Within phonons alone in PBEsol, at 300 K, Th3InN (Pm-3m) is found to have an electronic mean free path ℓ at room temperature of 4.9 nm.